Crystal, Space group, System, Method, Remark, Result
LaLiN, P4/nmm, -, r2SCAN meta-GGA, -, elongation of the Wulff polyhedron 1; flatness of the equilibrium crystal shape 1.069; percentage area of the main crystallographic form in the equilibrium habit 31 %; weighted surface energy γ̄ (Wulff shape) 0.57 J/m^2; energy of formation for a particle 5 nanometres in size -0.927 eV per atom; sphericity of the Wulff shape 0.89
Al₆W, Cmcm, -, r²SCAN+rVV10, -, bulk modulus B 107 GPa
ordered Hf₀.₇₅Zr₀.₂₅O₂, I-42m, neutral oxygen vacancy (VO), r2SCAN meta-GGA, -, vacancy-induced Δμ_tot 0.00 μB
ordered MgTe₀.₅Se₀.₅, R3m, -, r²SCAN+rVV10, -, flatness of the equilibrium crystal shape 1; weighted surface energy γ̄ (Wulff shape) 0.499 J/m^2; sphericity of the Wulff shape 0.90
Bi₂La₃S(10-12) surface, P-3m1, -, r2SCAN meta-GGA, -, E_surf 0.50 J/m^2
Sn₂AuCo, P-3m1, -, RPBE, on (10−10), RPBE electric double-layer capacitance 18.7 μF/cm²; DFT-RPBE potential of zero charge (pzc) -0.48 V
Ni₃Ca₂Si₂, Pmma, -, r2SCAN meta-GGA, -, theoretical density 4.31 g/cm^3; formation energy with respect to competing phases 8 meV/atom; E_coh per atom 4.48 eV per atom; density of states at the Fermi energy 0.58 per eV per atom
BiAg₃Te₄, P-1, -, r²SCAN+rVV10, -, bulk modulus B 47 GPa
GaCdAgTe₃(010) surface, Cm, -, "band alignment (HSE06, as a correction to r²SCAN+rVV10)", -, "HSE06 driving force for photocatalytic H₂ evolution at pH 7 -0.22 eV; E(O₂/H₂O) − E_V (HSE06, pH 7) -0.17 eV; lesser of the H₂ and O₂ evolution margins in neutral water at the lowest-energy facet with the HSE06 hybrid functional -0.22 eV"
Ti₃Si(201) surface, P4₂/n, -, r2SCAN meta-GGA, -, E_surf 2.15 J/m^2
B20-type manganese monogermanide(110) surface, -, -, r2SCAN meta-GGA, -, work function φ 4.68 eV
Ag₃Sb₄Te₈(11-2) surface, C2/m, -, r²SCAN+rVV10, -, E_surf 0.41 J/m^2
VRu₃Ba₁₂O₂₈, P1, -, r2SCAN meta-GGA, the magnetic order is undecided, largest atomic magnetic moment 0.80 μB; saturation magnetic polarisation J_s 0.05 T; E(lowest non-FM order) − E(FM) 1 meV per magnetic atom
D024 Pd₃Hf(0001) surface, -, -, r2SCAN meta-GGA, -, E_surf 1.79 J/m^2
InBa₃Se₄Cl, I4/mcm, -, r²SCAN+rVV10, -, shear modulus μ 22 GPa; Young's modulus 56 GPa
GaIn₈Si₇O₂₈, Cm, -, B3LYP, the magnetic order is undecided, largest atomic magnetic moment 0.41 μB; saturation magnetic polarisation J_s 0.02 T
Gd3AlO6, Cmc21, (110) surface, "band alignment (HSE06, as a correction to r²SCAN)", -, ΔE_c relative to InP (HSE06) 4.06 eV; HSE06 hole injection barrier from InP 0.40 eV; limiting energy barrier from InP at the lowest-energy facet with the HSE06 hybrid functional 0.40 eV
Al₅Ir₆Mg, Immm, -, r2SCAN meta-GGA, -, average volume per atom 13.5 Å^3/atom
Zr₃SiN(130) surface, Cmcm, -, r²SCAN+rVV10, -, E_surf 1.96 J/m^2
Co₃Ti₂Sc(103) surface, P4/mmm, -, r2SCAN meta-GGA, -, E_surf 2.20 J/m^2
AgGe2Te3, Immm, -, r²SCAN+rVV10, -, theoretical density 6.97 g/cm^3; formation energy with respect to competing phases 24 meV/atom; E_coh per atom 3.16 eV per atom; density of states at the Fermi energy 0.41 per eV per atom
V₇Ba₈O₂₂, C2/m, -, r²SCAN+U+rVV10, -, theoretical density 5.49 g/cm^3; formation energy with respect to competing phases -2 meV/atom
IrGe, Pnma, -, r2SCAN meta-GGA, -, weighted surface energy γ̄ (Wulff shape) 1.617 J/m^2; percentage area of the main crystallographic form in the equilibrium habit 36 %; flatness of the equilibrium crystal shape 1.12; elongation of the Wulff polyhedron 1.13; sphericity of the Wulff shape 0.93; energy of formation for a particle 5 nanometres in size -0.132 eV per atom
PaZr2, Cmcm, (110) surface, r²SCAN+rVV10, -, E_surf 2.05 J/m^2